Computed values

When Au3La2Sb in Fmmm, #69 is calculated with r2SCAN, the volume is 25.4 Å3/atom. We ran r2SCAN on CeSrRb2O4 in P2/m, #10 and found that its volume is 18.8 Å3/atom. We ran r2SCAN on InNi2Sc4Ge4 in C2/m, #12 and found that its volume is 17.3 Å3/atom. We ran r2SCAN on VAuZn in Cmcm and found that its volume is 15.1 Å3/atom.